First-principles data

orthorhombic Co$_{4}$RhNiAl$_{6}$ (Imm2), under uniaxial strain of -0.5% in the [001] direction | DFT-r2SCAN (remark: doubtful) | E$_{strain}$ 0.307 meV/atom | σ (uniaxial, tension positive) -1.356 GPa
In2Ga2P3Sb (Cm), +3% biaxial strain in the (010) plane, other dimensions held | GFN1-xTB (tight binding) | E$_{strain}$ 20.46 meV/atom | average of the two in-plane principal stresses (tension taken as positive) 4.064 GPa
rhombohedral silver arsenate (R3c), under uniaxial strain of +0.5% in the [11$\bar{2}$0] direction | DFT-HSE06 (remark: doubtful) | E$_{strain}$ 0.035 meV/atom | σ (uniaxial, tension positive) 0.152 GPa
alpha-NbO2 (I41/a), +1.2% shear strain between [001] and [110] | DFT-r2SCAN | E$_{strain}$ 0.481 meV/atom | τ 1.103 GPa